DFT results

monoclinic HgPb2Br4 in #12
functional: HSE06
remark: doubtful: it includes the strain energy of another functional's geometry
enthalpy of formation: -0.9 eV/atom

orthorhombic LaIrPt in #74
functional: r2SCAN+rVV10
average volume per atom: 19 A^3/atom

tetragonal RuAgZn2 in #123
functional: vdW-DF3-opt1
lowest ω_opt(Γ) (< 0 if imaginary): 104.6 cm^-1

monoclinic CsKPdI2Cl2 in #10
functional: SevenNet-l3i5 (machine-learned potential)
Debye temperature from elastic wave velocities: 113.3 K

marcasite-type FeSe2, +3% biaxial strain in the (010) plane
functional: HSE06
theoretical direct gap E_g,dir: 2.074 eV

tetragonal Ta3TiRh4 in #139
functional: r2SCAN
remark: without LO-TO splitting
highest-frequency Γ mode without LO–TO splitting: 255 cm^-1

cubic SrCaAuSb in #216
functional: PBEsol
bulk modulus K: 47 GPa

L12 Pt3Ag, +2% uniaxial strain along [110]
functional: optB86b-vdW
N(E) within ~0.2 eV of E_F: 0.946 states/eV per atom
avg. Fermi velocity v_F: 4.092 10⁵ m/s
strain energy: 3.068 meV/atom
tension-positive uniaxial stress: 2.896 GPa

monoclinic RbTaSCl4 in #5
functional: rVV10
VRH shear modulus G: 8.13 GPa
E_Hill: 20.79 GPa
Hill-averaged Poisson ratio: 0.279
isotropic aggregate V_P: 2.638 km s⁻¹
transverse elastic wave velocity in the polycrystal: 1.461 km s⁻¹

cubic NaNbF6 in #225, on the lattice of InNbF6
functional: G0W0+BSE
binding energy of the first direct exciton: 5.145 eV
excitation energy of the lowest-lying bright excitonic state: 7.038 eV
refractive index at 589 nm including excitonic effects: 1.283

tetragonal LaSc3N4 in #123
functional: BLYP
N(E) within ~0.2 eV of E_F: 0.146 states/eV per atom

tetragonal Hf3Si2 in #127, -1% biaxial strain in the (110) plane
functional: AM05
average volume per atom: 17 A^3/atom

hexagonal Al3AsSb2 in #186
functional: HSE06
CBM effective mass: 0.14 mₑ

rhombohedral Cs2SeN2 in #166
functional: HSE06
enthalpy of formation: -0.7 eV/atom

monoclinic Cd3Zn2SeSTe3 in #8
functional: PBEsol
remark: without LO-TO splitting
highest-frequency Γ mode without LO–TO splitting: 284 cm^-1

monoclinic CoPt7Ge2 in #8
functional: PBEsol
transverse elastic wave velocity in the polycrystal: 1.891 km s⁻¹
Debye temperature from elastic wave velocities: 254.6 K